Experiment gives PdSe2 (distorted pyrite-type orthorhombic, Pbca) at ambient pressure a band gap of 0.4 eV. Calculations on cubic palladium diselenide (at 6 GPa) with GGA-PBEsol yield a calculated band gap of 0.00 eV.
Calculations on tetragonal Al6PdCa (space group P4/mmm) with r²SCAN yield a formation energy of -0.42 eV/atom.